DFT results

Q: What does r2SCAN give for germanium-site silicon in Ge1 In2 Sn1 Te4 (space group #10) (1 in 4)?
A: The lattice constant a is 7.564 Å, the lattice constant b is 4.389 Å, the lattice constant c is 7.585 Å, the mean distance from the doped site to its 6 nearest neighbours is 2.981 Å and the change in volume per atom is -0.377 %.

Q: What does r²SCAN+SOC give for a C4 Mo1 Si1 W2(112̄0) slab (space group #156) (6.2 Å film) (remark: doubtful: the cells may differ in a second way, such as a distortion that only some of them made, so their differences needn't come from the stated change)?
A: The surface energy is 1.56 J/m².

Q: What does r2SCAN give for an In1 Sc1 Y1 Zn1(110) slab (space group #216) (10.0 Å film)?
A: The surface energy is 1.13 J/m².

Task: estimate the r2SCAN result for AgBC4P3N (space group R3m) (remark: doubtful).
Answer: hole mass (harmonic mean over directions) 1.588 m_e

Q: What does LDA give for the (10-11) surface of CuAl4 (space group R-3m) (7.3 Å film)?
A: The work function is 4.31 eV.

Q: What does r2SCAN give for an Ir5 Pt1(110) slab (space group #123) (5.8 Å film)?
A: The mean distance to the nearest neighbour is 2.651 Å, the distance between the film's outermost nuclei is 3.818 Å and the shortest distance between two atoms is 2.628 Å.

Task: estimate the PET-MAD-S 1.6 (machine-learned potential) result for C1 Ga1 Hf2 (space group #166).
Answer: formation energy -0.85 eV per atom

Task: estimate the vdW-DF3-opt1 result for S substituting for Te (site 2 of 2) in RbScTe2 (space group R3m) (1 in 14) (remark: doubtful: it includes the strain energy of another functional's geometry).
Answer: substitution energy -0.95 eV

Task: estimate the PBEsol result for the (100) surface of CsRb2MgBr5 (space group Immm) (10.5 Å film).
Answer: electron affinity 1.84 eV

Q: What does r2SCAN give for a Mo1 O2 Sc1(112̄0) slab (space group #166) (6.0 Å film)?
A: The electron affinity is 1.75 eV.

Q: What does r2SCAN give for niobium gallium carbide (space group #166)?
A: The density of states within about 0.4 eV of the Fermi level is 0.456 states/eV per atom.

Q: What does r2SCAN give for B substituting for C (site 3 of 3) in Si6C5Ge (space group C222) (1 in 20)?
A: The substitution energy is 0.85 eV.